Q: What does r2SCAN+rVV10 give for HgZnTeS in R3m?
A: The density ρ is 6.62 g/cc, the energy relative to the most stable decomposition products is 153 meV per atom and the atomisation energy per atom is 2.42 eV atom⁻¹.

Q: What does r2SCAN+rVV10 give for tetragonal indium monotelluride in I4/mcm?
A: The density ρ is 6.28 g/cc, the energy relative to the most stable decomposition products is 67 meV per atom, the atomisation energy per atom is 2.95 eV atom⁻¹ and the N(EF) is 0.02 per eV per atom.
In experiments on it, the density is 6.29 g/cm³ (tetragonal).

Q: What does DFT-r2SCAN give for Ca3AsP2 in P-62m?
A: The density ρ is 2.86 g/cc, the energy relative to the most stable decomposition products is 10 meV per atom and the atomisation energy per atom is 3.92 eV atom⁻¹.

Task: estimate the DFT-r2SCAN result for MgBeSi2As4 in I-4.
Answer: density ρ 3.82 g/cc, energy relative to the most stable decomposition products 47 meV per atom and atomisation energy per atom 3.60 eV atom⁻¹

Task: estimate the r2SCAN+rVV10 result for orthorhombic silicon diselenide.
Answer: density ρ 3.68 g/cc, energy relative to the most stable decomposition products 15 meV per atom and atomisation energy per atom 3.90 eV atom⁻¹
Experimentally, SiSe2 (Ibam) has a density of 3.65 g/cm³. Experimentally, SiSe2 (phase not stated) has a cohesive energy of 3.61 eV per atom (heats of formation).

Task: estimate the r2SCAN+rVV10 result for LaAg2Bi2 in Cmcm.
Answer: density ρ 9.93 g/cc, energy relative to the most stable decomposition products 32 meV per atom, atomisation energy per atom 3.66 eV atom⁻¹ and N(EF) 0.26 per eV per atom

Task: estimate the DFT-r2SCAN result for Ca6N3HBr2 in P-3m1.
Answer: density ρ 3.25 g/cc, energy relative to the most stable decomposition products 6 meV per atom and atomisation energy per atom 4.06 eV atom⁻¹

Q: What does r2SCAN+rVV10 give for In2Te in P-3m1?
A: The density ρ is 6.56 g/cc, the energy relative to the most stable decomposition products is 24 meV per atom, the atomisation energy per atom is 2.87 eV atom⁻¹ and the N(EF) is 0.32 per eV per atom.
In the lab, In2Te (phase not stated) shows a density of 6.47 g/cm³.

Task: estimate the r2SCAN+U result for tetragonal Ca3Mn2Ge3O12 garnet.
Answer: density ρ 4.53 g/cc and energy relative to the most stable decomposition products -32 meV per atom
In experiments on Ca3Mn2Ge3O12 (garnet, Ia-3d), the density is 4.54 g/cm³ (X-ray density).

Q: What does DFT-r2SCAN give for Cu2ZrSn in P6_3/mmc?
A: The density ρ is 8.31 g/cc, the energy relative to the most stable decomposition products is 15 meV per atom, the atomisation energy per atom is 4.49 eV atom⁻¹ and the N(EF) is 0.17 per eV per atom.

Q: What does DFT-r2SCAN give for TiIn in P4/mmm?
A: The density ρ is 7.04 g/cc, the energy relative to the most stable decomposition products is -24 meV per atom, the atomisation energy per atom is 3.80 eV atom⁻¹ and the N(EF) is 0.72 per eV per atom.

Q: What does DFT-r2SCAN give for LaMnRhSi2 in I-4m2?
A: The density ρ is 6.59 g/cc, the energy relative to the most stable decomposition products is -1 meV per atom, the atomisation energy per atom is 5.27 eV atom⁻¹ and the N(EF) is 0.41 per eV per atom.